First-principles data

Ni5Mo (P-62m) | OFR2 | density of states within about 0.4 eV of the Fermi level 1.149 states/eV per atom
Ca3Cu2Ni2As4 (P-3m1), Hf substituting for Ca (next to 6 As and 6 Cu), 1 in 9 | DFT-PBEsol | density of states within about 0.4 eV of the Fermi level 0.420 states/eV per atom
La2NiPtSn (Pm) | DFT-PBEsol | density of states within about 0.4 eV of the Fermi level 0.687 states/eV per atom | energy of mixing from La2Ni2Sn and La2Pt2Sn in the Cmmm structure -17.19 meV/atom
Ca4Ni3Bi8 (P-4m2), neutral Ni vacancy (site 3 of 3), 30-atom cell | hybrid DFT (HSE06) | density of states within about 0.4 eV of the Fermi level 0.480 states/eV per atom
La6CO5 (C2/m) | DFT-PBEsol | density of states within about 0.4 eV of the Fermi level 0.370 states/eV per atom
AlY3N (Pm-3m), Si substituting for Al, site fraction 1/8 | OFR2 | density of states within about 0.4 eV of the Fermi level 0.424 states/eV per atom
PdLaMgSi2 (I-4m2), neutral H interstitial, 25-atom supercell | HSE03 | density of states within about 0.4 eV of the Fermi level 0.206 states/eV per atom
TiNbAlN (P-6m2), neutral Al vacancy (next to 6 Al and 6 Nb), 32-atom cell | DFT-PBEsol | density of states within about 0.4 eV of the Fermi level 0.493 states/eV per atom